First-principles data

When C at the Si position complexed with P at the Si position (C<sub>Si</sub>–P<sub>Si</sub>) in beta-silicon nitride (space group P6<sub>3</sub>/m) (charge 0, C1 symmetry, local vibrational mode: the 2nd highest of 4, mostly of atoms other than the defect's P and C, in a phonon gap) is calculated with HSE06 at r²SCAN's lattice (remark: its lab check passed, but had no case like this), the harmonic vibrational frequency is 835 cm⁻¹.
We ran r²SCAN on GaN (space group P63mc) doped with 2.7×10²¹ cm⁻³ Se (6.25% of the N sublattice) (non-SOC calculation, ordered array of neutral impurities, host at its undoped r2SCAN lattice constants) (remark: not checked against measurements; its carriers are neither clearly free nor bound) and found that its dopant-induced energy shift of the lowest-lying state split from the valence-band edge is -0.352 eV, its Bloch spectral weight of the lowest level of the split VBM is 35 %, its doping-induced shift of the second-lowest sublevel of the split valence band edge is 0.249 eV and its spectral weight carried by the second-lowest component of the split valence band maximum is 59 %.
When the reaction CH3O3S* + H2 → MeSO3H + H* at a full inhibitor layer of methanesulfonic acid (bound by MeSO3H → CH3SO3* + ½ H2; 6.1 per nm²) on bare W(110) slab (supercell area 1.48 nm², p<sub>gas</sub> = 10 Pa) is calculated with transition-state theory on r²SCAN+rVV10 (remark: this method missed its lab check on layers' densities and losses; a higher saddle may lie on the way), the Arrhenius activation energy for reaction from the adsorbed state (250 °C) is 1.09 eV, the log10 of the prefactor of the reaction from the adsorbed state in s⁻¹ at 250 °C is 11.1, the log10 of the rate constant from the adsorbed state in s⁻¹ at 250 °C is 0.6, the log10(k_−1/s⁻¹) for the reverse step at 250 °C is 9.5 and the log10 of the reaction probability per impingement at T = 250 °C is -12.3.
We ran r²SCAN+rVV10//rev-vdW-DF2 on the (021) facet of orthorhombic ScSi (scandium monosilicide) (space group Cmcm) (outer planes as cut: Sc/Sc/Si/Si at depths of 0.0/0.2/1.3/1.8 Å, axes: 4.0 × 9.9 × 3.7 Å) (remark: not checked against measurements) and found that its surface energy per unit area (at mid-range chemical potentials) is 2.06 J/m2.
When a single Au atom adsorbed on a free-standing 2H-MoS<sub>2</sub> monolayer at +4% biaxial strain is calculated with r²SCAN+rVV10, the most stable charge state for E<sub>F</sub> at midgap is 0.00 e.
When an O atom (bonded to 3 In; to 4 In without the defect; 2.68 Å from the defect) at interstitial H (charge -1; as a hydroxyl; nearest metals In at 2.4 Å, In at 2.7 Å, In at 2.7 Å, In at 2.7 Å and In at 2.8 Å) in non-crystalline In-Zn oxide of metal composition In:Zn = 5:1 is calculated with LAK on r²SCAN geometries (remark: such values missed their lab check; a learned potential made the glass; it may ionize in a larger cell; metals trap two of the electrons, and in HSE06 such forms are almost never as stable as charge +1), the electric quadrupole coupling constant C_Q of the O-17 nucleus is 3.76 MHz.
When polar orthorhombic (Pca21) HfO2 ((111) film at +1% biaxial strain, lowest unconstrained path found for polarization reversal in 32 formula units) is calculated with HSE06 on r²SCAN+rVV10 geometries, the calculated VBM–CBM gap (at the transition state) is 6.12 eV.
When an isolated pair of neutral Kr and In atoms (lowest electronic state found, spin-unrestricted) is calculated with scalar-relativistic Hartree-Fock (remark: unlike r2SCAN's), the N<sub>α</sub> − N<sub>β</sub> at R = 0.6 Å is 1.
When Mn on Ga's site next to a vacancy of Ga in wurtzite GaN (space group P63mc) (net spin 5 μB at charge 0 and 4 μB at charge -1) is calculated with DD-r²SCAN + one-dimensional multiphonon theory with HSE06 coupling (remark: the spin is unsure; the carrier changes its orbital on the way; from an extrapolated curve; such values missed their lab check badly, and real capture can be far faster), the direct non-radiative multiphonon capture cross-section for electrons at 300 K, defect initially in charge state 0 is 1.9e-24 cm².
When the aqueous binding of C<sub>2</sub>H<sub>6</sub>O<sub>7</sub>P<sub>2</sub>²⁻ to [Ca(H<sub>2</sub>O)<sub>9</sub>]²⁺ yielding [Ca(C<sub>2</sub>H<sub>6</sub>O<sub>7</sub>P<sub>2</sub>)(H<sub>2</sub>O)<sub>5</sub>] + 4 H<sub>2</sub>O (ligand, in any protonation state: 1-hydroxyethane-1,1-diphosphonate) is calculated with PBE0-D3(BJ)/SMD//B3LYP-D4 with no outer waters (remark: the same calculation in ωB97M-V/SMD missed its lab check; the method's mean absolute error on like measurements is 8.8 log units), the decadic logarithm of the complexation constant at 25 °C is 16.6.
We ran HSE06 on r²SCAN+rVV10 geometries on antipolar orthorhombic (Pbca) HfO<sub>2</sub> doped with 12.5 cat.% Ti (unstressed, disorder represented by a single Hf<sub>28</sub>Ti<sub>4</sub>O<sub>64</sub> quasirandom cell) (remark: not checked against measurements) and found that its calculated VBM–CBM gap (counting any defect levels) is 4.61 eV.
We ran HSE06 on the in-layer Mo interstitial defect in free-standing ML 2H-MoTe<sub>2</sub> (remark: the defect holds the carrier little better than the perfect sheet does; such values missed their lab check) and found that its charge-state transition level (2-/1-) referenced to the VBM is 1.74 eV, its charge-state transition level (2-/1-) under the CBM is -0.17 eV and its absolute (-1/-2) transition level (vacuum level = 0) is -3.48 eV.